{"compound": "CO adsorbate on a bare α-Al2O3(0001) slab", "system": "molecular adsorption, coverage 0.73 nm⁻²", "method": "r2SCAN+rVV10", "total Bader charge summed over the adsorbate atoms, net of nuclear charge [e]": -0.02, "vacuum-level change caused by the adsorbate [eV]": -0.37}
{"compound": "hydroxylated m-ZrO2(-111) slab with 4.5 bridge-bonded OH per nm² of surface", "system": "surface O atom (bonded to 3 Zr, and to Hf of the adsorbate; 0.7 Å below the adsorbate-free surface's top heavy atom) beside intact adsorbed HfCl4, adsorbed at an areal density of 0.75/nm²", "method": "HSE06 ΔSCF on r2SCAN+rVV10 geometries", "remark": "its lab check passed, but had no case like this; a bond of the surface opens", "O 1s XPS binding energy referred to the vacuum level of the surface before adsorption and calibrated to a single measured peak [eV]": 535.00, "oxygen 1s core-electron binding energy shift (ΔCEBE) from the same level in the substrate [eV]": 0.37}